Computed values

crystal	case	method	remark	result
amorphous Ta0.9Si0.1O2.45 on Ge	-	dielectric-dependent PBE0	a learned potential made the glass; this method failed its lab check	calculated insulator gap 5.789 eV
a-SiO2/largely crystalline HfO2 stack with a dipole layer of MgO_x	-	r²SCAN with HSE06's opening	a learned potential made the glass	calculated slab gap 4.882 eV
Si (110)–MgY interface	-	DFT (r2SCAN)	-	interface energy -0.88 J/m²
bilayer ScAgP2S6	-	r²SCAN+rVV10	-	normal stiffness 41.0 GPa/nm; shear stiffness 14.5 GPa/nm; gap between the layers' outermost nuclei 3.144 Å
SiO2(amorphous)/HfO2(largely crystalline) with a layer of 75% Yb–25% In mixed oxide	-	DFT (r2SCAN)	a learned potential made the glass	threshold shift -0.165 V; added thickness 2.435 Å; energy per cation from its crystalline oxide 0.207 eV
Cmcm CaAg(010) on F-43m SiC(110)	-	r²SCAN+rVV10	this method failed a lab check: work of separation	work of separation 1.86 J/m²
largely disordered AuBa on a ZrO2 substrate, with 7 O/nm² at the interface	-	r²SCAN with HSE06 band edges	a learned potential made the glass; doubtful	hole barrier 3.731 eV
AlSb (110)–Cd interface	-	DFT (r2SCAN)	-	interface energy 0.51 J/m²
La on GaSb(110)	-	DFT (r2SCAN)	-	interface energy -3.61 J/m²
Cmcm CaAg(001) on R-3 MgPSe3(0001)	-	r²SCAN+rVV10	-	shortest distance across 2.72 Å; interface dipole -1.43 eV
GaAs (110)–Zr3Cu4Si2 interface	-	r²SCAN with HSE06 band edges	this method failed its lab check	electron barrier 0.51 eV; hole barrier 0.71 eV
Al substituting for Si at the NiSi(001)/Si(001) interface	1.12×10¹⁴ per cm²	DFT (r2SCAN)	an idealized interface; this method failed its lab check	electron barrier 0.66 eV; hole barrier 0.12 eV
crystalline TaTiC2 on a HfO2 substrate, with 4.5 O/nm² at the interface	-	DFT (r2SCAN)	a learned potential made the glass; this method failed its lab check	effective work function 3.634 eV
Re (0001) on top of MgO (110) (rock salt type)	-	r²SCAN+rVV10	this method failed a lab check: a work of adhesion's change between two substrates	work of separation 2.24 J/m²; work of adhesion (at most twice the metal's surface energy) 2.24 J/m²; contact angle 108 degrees
tetragonal YPO4 (100)/hexagonal InN (10-10)	-	r²SCAN+rVV10 with HSE06 band edges	-	valence offset (film less substrate) -2.24 eV; conduction offset (film less substrate) 4.95 eV
fcc Ni (111) on top of hexagonal Li3P (0001)	-	r²SCAN+rVV10	-	shortest distance across 2.26 Å; interface dipole 3.07 eV
β-AlGaO3/β-Al1.25In0.5Ga0.25O3 (substrate: β-Ga2O3(010))	-	a dielectric-dependent hybrid + spin-orbit coupling	this method failed a lab check: barrier for holes	hole barrier from the first layer into the second 0.156 eV
InGaP2 (110)–BaSi interface	-	DFT (r2SCAN)	-	interface energy -0.33 J/m²
Sb3Be on amorphous ZrO2	-	DFT (r2SCAN)	a learned potential made the glass	work function of the parted electrode 4.175 eV; unrelaxed work of separation 1.537 J/m²
monoclinic As2Se3 (010)/chalcopyrite MgGeAs2 (001)	-	r²SCAN+rVV10 with HSE06 band edges	-	valence offset (film less substrate) -0.13 eV; conduction offset (film less substrate) 0.32 eV
cubic GaSb (110)/triclinic Mg2V2O7 (001)	-	r²SCAN+rVV10 with HSE06 band edges	-	valence offset (film less substrate) 3.68 eV; conduction offset (film less substrate) 0.07 eV
InAsP (31.25% P)/InAs (substrate: GaSb(001))	-	HSE06 + spin-orbit coupling	-	electron barrier from the first layer into the second -0.144 eV; hole barrier from the first layer into the second -0.066 eV; calculated first layer's gap 0.472 eV; calculated second layer's gap 0.263 eV
cubic TiW (111) [bcc (111)] deposited on high-temperature hexagonal BaAl2O4 (0001)	-	r²SCAN+rVV10 with HSE06 band edges	this method failed a lab check: a barrier's change between two metals on one substrate	electron barrier 0.81 eV; hole barrier 4.83 eV
HgCdS (18.75% Hg)/CdS (substrate: InP(001))	-	HSE06 + spin-orbit coupling	-	electron barrier from the first layer into the second 0.247 eV; hole barrier from the first layer into the second 0.118 eV; calculated first layer's gap 1.727 eV; calculated second layer's gap 2.092 eV
GeS/PtSTe bilayer	-	r²SCAN+rVV10	-	binding energy 18.52 meV/Å²; spacing 3.409 Å; interface dipole 0.09 eV
AlGaN2 (10-10)–ScIr2 interface	-	r²SCAN with HSE06 band edges	this method failed its lab check	electron barrier 2.15 eV; hole barrier 2.04 eV
B3 BeTe (110) on top of cubic Mg2Ge (111)	-	r²SCAN+rVV10	-	work of separation 0.33 J/m²; shortest distance across 2.96 Å; interface dipole 0.08 eV
crystalline ZrC on a ZrO2 substrate, with 7 O/nm² at the interface	-	DFT (r2SCAN)	a learned potential made the glass; this method failed its lab check	effective work function 3.837 eV
Pm-3m TbMg(110) on I-42d AgGaS2(101)	-	r²SCAN+rVV10 with HSE06 band edges	this method failed a lab check: a barrier's change between two metals on one substrate; 4f levels left out	electron barrier 0.35 eV; hole barrier 1.92 eV
CsCl-type HoRh (100) deposited on monoclinic Ag2SiS3 (001)	-	r²SCAN+rVV10 with HSE06 band edges	this method failed a lab check: a barrier's change between two metals on one substrate; 4f levels left out	electron barrier -0.07 eV; hole barrier 2.58 eV
cubic SrTiO3 (110) on top of orthorhombic Pb3O4 (100)	-	r²SCAN+rVV10	-	work of separation 1.12 J/m²; shortest distance across 1.97 Å; interface dipole -0.10 eV
Cu3Au-type NbIr3 (100) on top of kesterite-type Cu2ZnGeTe4 (001)	-	r²SCAN+rVV10	this method failed a lab check: work of separation	work of separation 2.99 J/m²